- L12 Mg3In (Pm-3m), r2SCAN structure: LAK + Boltzmann transport with a constant mean free path (remark: the same calculation in r2SCAN missed its lab check; the mean Hall coefficient's sign depends on the scattering that is assumed) weak-field ordinary Hall coefficient at 295 K 0.156 ×10⁻¹⁰ m³/C
- ThCr2Si2-type YIr₂Si₂, r²SCAN geometry: LAK + Boltzmann transport with a constant relaxation time (remark: the same calculation in r2SCAN missed its lab check on Hall coefficients for a constant mean free path) ordinary Hall coefficient R0 at 295 K in a weak field parallel to a (negative for electron-like carriers) 5.63 ×10⁻¹⁰ m³/C, low-field ordinary Hall coeff. (295 K, B ∥ c, n-type negative) 4.12 ×10⁻¹⁰ m³/C, 295 K ordinary Hall coeff. (low field, avg. over directions, − for electrons, + for holes) 5.13 ×10⁻¹⁰ m³/C
- Nb4N5 (I4/m), r2SCAN structure: r2SCAN + Boltzmann transport with a constant relaxation time (remark: this method missed its lab check on Hall coefficients for a constant mean free path; so anisotropic that a polycrystal's value can lie far from the mean) ordinary Hall coefficient R0 at 295 K in a weak field parallel to a (negative for electron-like carriers) -1.41 ×10⁻¹⁰ m³/C, low-field ordinary Hall coeff. (295 K, B ∥ c, n-type negative) -6.45 ×10⁻¹⁰ m³/C, 295 K ordinary Hall coeff. (low field, avg. over directions, − for electrons, + for holes) -3.09 ×10⁻¹⁰ m³/C
- MnP-type molybdenum monoarsenide (Pnma), r2SCAN cell and atomic positions, with c > a > b: r2SCAN + Boltzmann transport with a constant mean free path (remark: this method missed its lab check) ordinary Hall coefficient R0 at 295 K in a weak field parallel to a (negative for electron-like carriers) -4.57 ×10⁻¹⁰ m³/C, 295 K ordinary Hall coeff. (low field, B along b, − for electrons, + for holes) -6.97 ×10⁻¹⁰ m³/C, low-field ordinary Hall coeff. (295 K, B ∥ c, n-type negative) 2.52 ×10⁻¹⁰ m³/C, 295 K ordinary Hall coeff. (low field, avg. over directions, − for electrons, + for holes) -3.01 ×10⁻¹⁰ m³/C